1. α-cristobalite SiO2(101) terminated by 4.9 non-geminal single silanol groups per nm², reaction O-SiMe2(OMe)* + O3 → O-SiMe(OMe)(OOOMe)* (oxidant's insertion; following O-H* + SiMe2(OMe)2 → O-SiMe2(OMe)* + MeOH; the grafted Si is bonded to one O of the surface), surface cell area 1.63 nm²: RPBE//r²SCAN+rVV10 (remark: not checked against measurements) pre-reaction adsorption energy, negative when bound 0.09 eV, overall reaction energy, from the separated reactants to the product -2.11 eV